Computed values

C_Si + H near the 4H-SiC/SiO2 interface (polar faces), 3.8 Å into the 4H-SiC from interface 2, the C face, (000-1), of 4H-SiC against SiO2 | r²SCAN (remark: one site in one model; shallow levels aren't counted; the passivant doesn't stay bonded at the defect) | thermodynamically stable charge state with EF at the 4H-SiC valence band maximum: 1 e | most stable charge state when EF lies at the CBM of 4H-SiC: -1 e